{"compound": "TaVGe(100)", "space_group": "P4/nmm, tetragonal", "system": "5.4-Å-thick slab", "method": "PET-OMat-S (machine-learned potential)", "specific surface energy [J/m2]": 2.42}
{"compound": "RbLi₂BiCl₆(112̄0)", "space_group": "R3̄, rhombohedral", "system": "6.6-Å-thick slab", "method": "HSE06", "remark": "doubtful: the cells may differ in a second way, such as a distortion that only some of them made, so their differences needn't come from the stated change", "ionisation energy [eV]": 7.80}
{"compound": "Ba4CaSn3O12", "space_group": "Im-3m", "system": "neutral C interstitial, 40-atom cell", "method": "PBEsol", "max. displacement of host atoms [Å]": 1.097}
{"compound": "K₂ScBiTe₄", "space_group": "P2/m, monoclinic", "system": "As atom occupying a Te lattice site (As_Te) (next to 2 Bi, 3 K and 1 Sc), 1 in every 16 substituted", "method": "HSE06", "theoretical widest gap in the density of states around EF [eV]": 2.053, "theoretical energy gap between occupied and unoccupied states [eV]": 0.000}
{"compound": "Li₄CuNBr₂(100)", "space_group": "Immm, orthorhombic", "system": "9.1-Å-thick slab", "method": "r²SCAN+D4", "work function φ [eV]": 3.18}
{"compound": "CrRu₃(112̄0)", "space_group": "P6̄m2, hexagonal", "system": "4.0-Å-thick slab", "method": "r²SCAN", "average nearest-neighbour interatomic distance [Å]": 2.398, "film thickness (nucleus to nucleus) [Å]": 2.509, "minimum interatomic distance [Å]": 2.298}
{"compound": "Co2V2O7", "space_group": "C2/m", "system": "(110) surface, 9.8 Å film", "method": "r²SCAN", "magnetization M [Bohr magnetons per atom]": 0.55}
{"compound": "NbMn₄In", "space_group": "F4̄3m, cubic", "system": "Ge atom occupying an In lattice site (Ge_In), 1 in every 4 substituted", "method": "PBEsol", "N(E) within ~0.4 eV of EF [states/eV per atom]": 1.165, "spin polarization P close to the Fermi level [%]": 31.36, "total spin moment ms of the cell [Bohr magnetons]": 12.29, "largest single-site spin moment (m_max) [Bohr magnetons]": 0.847}
{"compound": "BaCa3Al8", "space_group": "R3m", "system": "neutral Al vacancy (site 3 of 4), 48-atom cell, from the pure elements", "method": "MACE-MPA-0 (machine-learned potential)", "E_form [eV]": 1.21}
{"compound": "orthorhombic CuGeO3", "space_group": "Pmma", "system": "P substituting for O (3-fold site), 1 in 24", "method": "MACE-MPA-0+D3(BJ) (machine-learned potential)", "remark": "not the ground state", "substitutional energy [eV]": 3.68}
{"compound": "Mn2FeGe", "space_group": "F-43m", "system": "(110) surface, 6.0 Å film", "method": "PBEsol", "remark": "doubtful", "specific surface energy [J/m2]": 2.55}
{"compound": "LaNi2Al3", "space_group": "P6/mmm", "system": "neutral La vacancy, 36-atom cell, from the pure elements", "method": "HSE06", "remark": "doubtful: it includes the strain energy of another functional's geometry", "E_form [eV]": 4.85}